PET-OMat-S (machine-learned potential) predicts that PtCu5 [Pmmm] has a B_0 of 156 GPa.

PET-MAD-S 1.6 (machine-learned potential) predicts that CaCl2 [Fm-3m] has a B_0 of 45 GPa.

PET-OMat-S (machine-learned potential) predicts that TaNb [Cmmm] has a B_0 of 176 GPa.

PET-OMat-S (machine-learned potential) predicts that NbCrP8 [C2] has a B_0 of 113 GPa.

Stillinger-Weber (force field) gives ordered Cd0.75Zn0.25S0.75Se0.25 [Pm] a B_0 of 65 GPa.

rev-vdW-DF2 predicts that cubic perovskite SrTaO3 [Pm-3m] has a B_0 of 192 GPa.

CHGNet 0.3.0 (machine-learned potential) predicts that half-Heusler NiMnSb has a B_0 of 89 GPa.

PET-OMat-S (machine-learned potential) predicts that ordered Li2Ge0.5Si0.5Se3 [Cm] has a B_0 of 29 GPa.

PET-OMat-S (machine-learned potential) gives TlGeI3 [P21/m] a B_0 of 8 GPa.

PET-OMat-S (machine-learned potential) predicts that HfTaSi4 [F222] has a B_0 of 160 GPa.

PET-MAD-S 1.6 (machine-learned potential) predicts that K3TiF7 [P4/mbm] has a B_0 of 34 GPa.

SevenNet-0 (machine-learned potential) predicts that RuNi3Si2 [P-3m1] has a B_0 of 217 GPa.

PET-MAD-S 1.6 (machine-learned potential) gives Li4Au3Cu3Ge2 [Cm] a B_0 of 78 GPa.

SevenNet-l3i5 (machine-learned potential) gives ordered Mg0.25Hg0.5Zn0.25Se [C2] a B_0 of 45 GPa.

PBE+D3(BJ) predicts that SnTiSe4 [P-3m1] has a B_0 of 38 GPa.

PET-OMAD-S+D3(BJ) (machine-learned potential) gives ordered W0.25Mo0.75S2 [P-6m2] a B_0 of 82 GPa.

PET-OMat-S (machine-learned potential) gives HfCoSi [F-43m] (cell parameters taken from VCoSi) a B_0 of 278 GPa.

PET-OMat-S (machine-learned potential) predicts that ZrCr2N3 [I4/mmm] (remark: not the ground state) has a B_0 of 172 GPa.

MACE-MPA-0 (machine-learned potential) predicts that MgCd2S2Se [P3m1] has a B_0 of 48 GPa.

DFT (PBE) gives ZnSe [P6_3mc] (cell parameters taken from ZnS) a B_0 of 108 GPa. Experimentally, unstrained ZnSe (zincblende, F-43m) has a bulk modulus of 62.4 GPa.

MACE-MPA-0 (machine-learned potential) predicts that TaW3Si8 [I4/mmm] has a B_0 of 288 GPa.

MACE-MPA-0 (machine-learned potential) gives Nb3PtSi4 [Pm] a B_0 of 171 GPa.

DFT-LDA gives ZnSnN2 [P2_1/c] a B_0 of 147 GPa.

Stillinger-Weber (force field) gives Cd3Zn3SSe5 [P3m1] a B_0 of 63 GPa.

rev-vdW-DF2 predicts that B2Te5 [I4/m] has a B_0 of 29 GPa.

r2SCAN meta-GGA gives ScInSi2O7 [C2] a B_0 of 171 GPa.

MACE-MPA-0 (machine-learned potential) gives Ga2AlPAs2 [C2] a B_0 of 78 GPa.

PET-MAD-S 1.6 (machine-learned potential) predicts that purple plague (AuAl2) (cell parameters taken from AuGa2) has a B_0 of 93 GPa.

MACE-MPA-0 (machine-learned potential) gives ScInAl2O6 [R32] (ordered R32 structure with 100% unlike-atom pairs) a B_0 of 190 GPa.

DFT (PBEsol) predicts that Ba2ZrSnO6 [P4/mmm] has a B_0 of 159 GPa.

r²SCAN+rVV10 predicts that MgZnGe2O6 [R3] has a B_0 of 195 GPa.

PET-OMAD-S (machine-learned potential) gives YScAlN3 [P3m1] a B_0 of 196 GPa.